Calculated properties

At the DFT-r2SCAN level, RbTiCdAs2 (P-4m2, tetragonal) shows a formation energy of -0.5 eV/atom.
According to r²SCAN+rVV10, Zr3O7 (C2/m, monoclinic) has a formation energy of -3.4 eV/atom.
According to DFT-r2SCAN, TiTa3N6 (F222, orthorhombic) has a net magnetic moment of 0.0 μB/atom.
According to DFT-r2SCAN, MnZrGeN3 (C2, monoclinic) has a calculated band gap of 0.0 eV.